Computed values

| Compound | Space group | System | Functional | Remark | E_vac − E_CBM [eV] |
|---|---|---|---|---|---|
| (001)-oriented Zn2GaPN4 surface | I-4 | a half-occupied layer of N termination above ZnP, from the bulk band edges | HSE06 | - | 4.32 |
| (110)-oriented filled skutterudite ThRu4P12 surface | - | a half-occupied layer of P termination above Ru2P2, from the bulk band edges | HSE06 | - | 4.18 |
| (001)-oriented double perovskite NaPr2IrO6 surface | - | PrO termination above PrO, from the bulk band edges | r²SCAN | 4f levels left out | 2.86 |
| (001)-oriented Pd(SeO3)2 surface | P2_1/c | O termination above Se, from the bulk band edges | r²SCAN | - | 5.46 |